DFT results

[r²SCAN] B4P2AsSb (space group Pmm2), pressurized to 10 GPa (remark: without LO-TO splitting): highest zone-center phonon frequency = 793 cm-1
[HSE06] 15R-SiC, +0.8% [11-20] uniaxial strain (remark: without LO-TO splitting): highest zone-center phonon frequency = 957 cm-1; vs experiment: unstrained SiC (15R, R3m): highest zone-centre phonon = 965 cm⁻¹ (Raman)
[PBEsol] Cd4BeSe3Te2 (space group Imm2), pressurized to 2 GPa (remark: without LO-TO splitting): highest zone-center phonon frequency = 448 cm-1
[PET-MAD-S 1.6 (machine-learned potential)] AgMgCl3 (space group P-31m) (remark: without LO-TO splitting): highest zone-center phonon frequency = 303 cm-1
[r²SCAN] D022 Ni3W (remark: without LO-TO splitting): highest zone-center phonon frequency = 269 cm-1
[HISS] NiRh2MgC (space group P4/mmm), -2.4% biaxial strain parallel to (110), zero out-of-plane strain (remark: without LO-TO splitting): highest zone-center phonon frequency = 579 cm-1
[MACE-MPA-0 (machine-learned potential)] ZnPt2Au (space group I-4m2), -3% biaxial strain parallel to (001), zero out-of-plane strain (remark: without LO-TO splitting): highest zone-center phonon frequency = 188 cm-1
[r²SCAN] Mo2WRu3Ni6 (space group C2/m), -2.4% biaxial strain in the (001) plane (remark: without LO-TO splitting): highest zone-center phonon frequency = 286 cm-1
[r²SCAN] Ir8MoCr (space group P4/m) (remark: without LO-TO splitting): highest zone-center phonon frequency = 244 cm-1
[PBEsol] SbTe (space group I4/mmm) (remark: without LO-TO splitting): highest zone-center phonon frequency = 135 cm-1
[PET-MAD-S 1.6+D3(BJ) (machine-learned potential)] In5PAs3Sb (space group Imm2) (remark: without LO-TO splitting): highest zone-center phonon frequency = 302 cm-1
[HSE06+D3] ScLuTe2BrCl (space group Pmm2), under biaxial strain of +1.5% in the (001) plane (remark: without LO-TO splitting): highest zone-center phonon frequency = 272 cm-1